First-principles data

r²SCAN run on In-Ga-O in the amorphous phase (In:Ga at. ratio 2:1), O atom (bonded to 2 In and 1 Ga at 1.87 to 2.10 Å) (the higher in coupling of 2 such), quenched sample no. 6, free of defects (remark: such values missed their lab check; a learned potential made the glass) finished: C_Q(¹⁷O) = 4.63 MHz, ηQ = 0.58
r²SCAN run on Ga-Zn-O in the amorphous phase (Ga:Zn at. ratio 1:1), O atom (bonded to 1 Ga and 3 Zn; 2.97 Å from the defect) at interstitial H (charge -1; as H on metal; nearest metals Zn at 1.6 Å, Zn at 1.8 Å, Ga at 2.8 Å, Zn at 2.9 Å and Zn at 2.9 Å) (remark: such values missed their lab check; a learned potential made the glass; usually not the lowest form at this charge) finished: C_Q(¹⁷O) = -2.95 MHz, ηQ = 0.53
r²SCAN run on Ga-Zn-O in the amorphous phase (Ga:Zn at. ratio 2:1), O atom (bonded to 2 Ga and 1 Zn at 1.84 to 2.07 Å) (the lower in coupling of 2 such), quenched sample no. 5, free of defects (remark: such values missed their lab check; a learned potential made the glass; the sign means little, as η is near 1) finished: C_Q(¹⁷O) = 4.32 MHz, ηQ = 0.91
LAK on r2SCAN geometries run on amorphous multicomponent oxide with In, Ga and Zn cations in a mole ratio of 3:1:1, O atom (bonded to 3 In; 3.53 Å from the defect) at an O vacancy holding one H (charge +1; as H on metal; the missing O was bonded to 2 In and 2 Zn; nearest metals Zn at 1.5 Å, In at 2.2 Å, In at 2.3 Å, Zn at 2.3 Å and Zn at 3.4 Å) (remark: such values missed their lab check; a learned potential made the glass) finished: C_Q(¹⁷O) = 4.62 MHz
r²SCAN run on amorphous multicomponent oxide with In, Ga and Zn cations in a mole ratio of 1:3:6, O atom (bonded to 1 In, 1 Ga and 2 Zn; 2.34 Å from the defect) at an O vacancy holding one H (charge +1; as H on metal; the missing O was bonded to 1 Ga and 3 Zn; nearest metals Zn at 1.6 Å, Ga at 2.3 Å, Zn at 2.5 Å, Ga at 3.0 Å and Zn at 3.2 Å) (remark: such values missed their lab check; a learned potential made the glass; the sign means little, as η is near 1) finished: C_Q(¹⁷O) = -2.37 MHz, ηQ = 0.95
LAK on r2SCAN geometries run on amorphous Ga-Zn oxide (Ga:Zn = 5:1), O atom (bonded to 2 Ga and 1 Zn; 3.18 Å from the defect) at an O vacancy (charge 0; the missing O was bonded to 2 Ga and 1 Zn; nearest metals Zn at 1.6 Å, Ga at 1.7 Å, Ga at 1.7 Å, Ga at 3.2 Å and Ga at 3.7 Å) (remark: such values missed their lab check; a learned potential made the glass) finished: C_Q(¹⁷O) = 5.54 MHz
r²SCAN run on amorphous multicomponent oxide with In, Ga and Zn cations in a mole ratio of 1:1:4, O atom (bonded to 1 In and 3 Zn; 2.75 Å from the defect) at an O vacancy (charge +2; the missing O was bonded to 1 Ga and 2 Zn; nearest metals Zn at 2.1 Å, Zn at 2.3 Å, Ga at 2.9 Å, Zn at 3.1 Å and Zn at 3.2 Å) (remark: such values missed their lab check; a learned potential made the glass) finished: C_Q(¹⁷O) = -0.99 MHz, ηQ = 0.58
HSE06 on r2SCAN geometries run on amorphous multicomponent oxide with In, Ga and Zn cations in a mole ratio of 3:2:1, O atom (bonded to 2 In and 1 Ga; 3.00 Å from the defect) at an O vacancy (charge +2; the missing O was bonded to 2 In, 1 Ga and 1 Zn; nearest metals In at 2.5 Å, Zn at 2.5 Å, In at 2.6 Å, Ga at 3.1 Å and Ga at 3.1 Å) (remark: such values missed their lab check; a learned potential made the glass) finished: C_Q(¹⁷O) = 6.55 MHz
HSE06 on r2SCAN geometries run on amorphous multicomponent oxide with In, Ga and Zn cations in a mole ratio of 2:1:3, O atom (bonded to 4 Zn at 1.88 to 1.99 Å), quenched sample no. 6, free of defects (remark: such values missed their lab check; a learned potential made the glass) finished: C_Q(¹⁷O) = 1.54 MHz
LAK on r2SCAN geometries run on amorphous In-Zn oxide (In:Zn = 1:3), O atom (bonded to 2 In and 1 Zn; 3.57 Å from the defect) at an O vacancy (charge 0; the missing O was bonded to 3 In and 1 Zn; nearest metals In at 1.8 Å, In at 2.0 Å, Zn at 2.5 Å, In at 2.7 Å and In at 3.5 Å) (remark: such values missed their lab check; a learned potential made the glass; it may ionize in a larger cell) finished: C_Q(¹⁷O) = 4.52 MHz
LAK on r2SCAN geometries run on amorphous Ga-Zn oxide (Ga:Zn = 1:2), O atom (neighbours Ga at 1.86 Å (which has 4 O), Zn at 2.02 Å (3 O), Zn at 2.03 Å (5 O), Zn at 2.15 Å (4 O); 2.67 Å from the defect) at an O vacancy (charge 0; the missing O was bonded to 1 Ga and 3 Zn; nearest metals Zn at 1.5 Å, Ga at 1.7 Å, Zn at 2.2 Å, Zn at 2.2 Å and Zn at 3.3 Å) (remark: such values missed their lab check; a learned potential made the glass) finished: C_Q(¹⁷O) = 3.23 MHz, ηQ = 0.63
r²SCAN run on amorphous Ga2O3, O atom (bonded to 3 Ga; 2.85 Å from the defect) at interstitial H (charge -1; as a hydroxyl; nearest metals Ga at 2.4 Å, Ga at 2.5 Å, Ga at 2.7 Å, Ga at 3.3 Å and Ga at 3.3 Å) (remark: such values missed their lab check; a learned potential made the glass; metals trap two of the electrons; includes a lasting rearrangement of the glass) finished: C_Q(¹⁷O) = 6.34 MHz, ηQ = 0.11
LAK on r2SCAN geometries run on amorphous In-Ga-Zn oxide (In:Ga:Zn = 4:1:1), O atom (bonded to 2 In and 1 Zn; 1.97 Å from the defect) at interstitial H (charge +1; as a hydroxyl; nearest metals Zn at 2.5 Å, In at 2.6 Å, In at 2.6 Å, In at 3.3 Å and Zn at 3.4 Å) (remark: such values missed their lab check; a learned potential made the glass) finished: C_Q(¹⁷O) = 4.93 MHz
HSE06 on r2SCAN geometries run on amorphous multicomponent oxide with In, Ga and Zn cations in a mole ratio of 1:4:1, O atom (bonded to 2 Ga and 1 Zn; 2.95 Å from the defect) at interstitial H (charge -1; as H on metal; nearest metals Ga at 1.7 Å, Zn at 1.9 Å, Zn at 2.6 Å, Ga at 3.1 Å and Ga at 3.3 Å) (remark: such values missed their lab check; a learned potential made the glass; usually not the lowest form at this charge) finished: C_Q(¹⁷O) = 4.71 MHz
HSE06 on r2SCAN geometries run on amorphous multicomponent oxide with In, Ga and Zn cations in a mole ratio of 1:3:2, O atom (bonded to 2 Ga and 1 Zn; 2.92 Å from the defect) at interstitial H (charge +1; as a hydroxyl; nearest metals Ga at 2.4 Å, Zn at 2.6 Å, Ga at 2.7 Å, Ga at 2.9 Å and Zn at 3.0 Å) (remark: such values missed their lab check; a learned potential made the glass) finished: C_Q(¹⁷O) = 5.55 MHz
r²SCAN run on In-Ga-O in the amorphous phase (In:Ga at. ratio 3:1), O atom (bonded to 3 In; 3.32 Å from the defect) at interstitial H (charge +1; as a hydroxyl; nearest metals In at 2.6 Å, In at 2.6 Å, In at 2.6 Å, In at 2.8 Å and In at 3.2 Å) (remark: such values missed their lab check; a learned potential made the glass; includes a lasting rearrangement of the glass) finished: C_Q(¹⁷O) = 6.08 MHz, ηQ = 0.41
HSE06 on r2SCAN geometries run on amorphous multicomponent oxide with In, Ga and Zn cations in a mole ratio of 1:2:1, O atom (of a hydroxyl; neighbours Ga at 1.88 Å (which has 5 O), Ga at 1.98 Å (5 O); H at 0.969 Å; 0.97 Å from the defect) at interstitial H (charge -1; as a hydroxyl; nearest metals Ga at 2.3 Å, Ga at 2.3 Å, Zn at 2.8 Å, Zn at 3.0 Å and In at 3.0 Å) (remark: such values missed their lab check; a learned potential made the glass; metals trap two of the electrons, and in HSE06 such forms are almost never as stable as charge +1; includes a lasting rearrangement of the glass; the sign means little, as η is near 1) finished: C_Q(¹⁷O) = 6.75 MHz, ηQ = 0.83
r²SCAN run on Ga-Zn-O in the amorphous phase (Ga:Zn at. ratio 1:5), O atom (bonded to 4 Zn at 1.98 to 2.27 Å), quenched sample no. 5, free of defects (remark: such values missed their lab check; a learned potential made the glass) finished: C_Q(¹⁷O) = 3.85 MHz, ηQ = 0.61
r²SCAN run on In-Zn-O in the amorphous phase (In:Zn at. ratio 1:5), O atom (bonded to 4 Zn; 3.96 Å from the defect) at interstitial H (charge +1; as a hydroxyl; nearest metals Zn at 2.2 Å, Zn at 2.3 Å, Zn at 2.4 Å, Zn at 2.5 Å and Zn at 2.6 Å) (remark: such values missed their lab check; a learned potential made the glass) finished: C_Q(¹⁷O) = -1.40 MHz, ηQ = 0.81
HSE06 on r2SCAN geometries run on In-Ga-O in the amorphous phase (In:Ga at. ratio 1:1), O atom (bonded to 1 In and 2 Ga; to 1 In and 3 Ga without the defect; 2.12 Å from the defect) at an O vacancy (charge +2; the missing O was bonded to 2 In and 1 Ga; nearest metals In at 1.9 Å, In at 2.3 Å, Ga at 2.6 Å, Ga at 3.1 Å and In at 3.2 Å) (remark: such values missed their lab check; a learned potential made the glass) finished: C_Q(¹⁷O) = 5.45 MHz
HSE06 on r2SCAN geometries run on amorphous In-Ga oxide (In:Ga = 1:2), O atom (bonded to 1 In and 3 Ga; 3.91 Å from the defect) at interstitial H (charge -1; as H on metal; nearest metals In at 1.8 Å, Ga at 1.9 Å, Ga at 2.6 Å, In at 2.7 Å and Ga at 3.2 Å) (remark: such values missed their lab check; a learned potential made the glass; usually not the lowest form at this charge) finished: C_Q(¹⁷O) = 1.42 MHz
HSE06 on r2SCAN geometries run on amorphous In-Ga-Zn oxide (In:Ga:Zn = 2:3:1), O atom (bonded to 2 In and 1 Ga at 1.93 to 2.08 Å), defect-free, quenched sample 8 (remark: such values missed their lab check; a learned potential made the glass) finished: C_Q(¹⁷O) = -5.09 MHz
r²SCAN run on amorphous multicomponent oxide with In, Ga and Zn cations in a mole ratio of 3:1:2, O atom (bonded to 1 In, 1 Ga and 1 Zn; to 2 In, 1 Ga and 1 Zn without the defect; 2.88 Å from the defect) at an O vacancy (charge 0; the missing O was bonded to 2 In, 1 Ga and 1 Zn; nearest metals In at 1.7 Å, Ga at 1.8 Å, In at 2.7 Å, Zn at 2.7 Å and Ga at 3.6 Å) (remark: such values missed their lab check; a learned potential made the glass) finished: C_Q(¹⁷O) = 3.01 MHz, ηQ = 0.78
r²SCAN run on amorphous multicomponent oxide with In, Ga and Zn cations in a mole ratio of 2:1:2, O atom (bonded to 1 In, 1 Ga and 1 Zn; 3.33 Å from the defect) at interstitial H (charge -1; as H on metal; nearest metals Zn at 1.6 Å, Ga at 1.8 Å, In at 2.8 Å, In at 3.1 Å and In at 3.3 Å) (remark: such values missed their lab check; a learned potential made the glass; usually not the lowest form at this charge) finished: C_Q(¹⁷O) = 5.54 MHz, ηQ = 0.52